Formula & Space group & System & Functional & Remark & Result \\
\hline
TaMnIr2 & Pmmm & +0.75% biaxial strain in the (001) plane & DFT-r2SCAN & not the ground state & magnetic moment per atom 0.11 Bohr magnetons per atom \\
Pd$_{2}$CoIn & P4/mmm, #123 & - & MACE-MPA-0 (machine-learned potential) & - & B$_{0}$ 132 GPa \\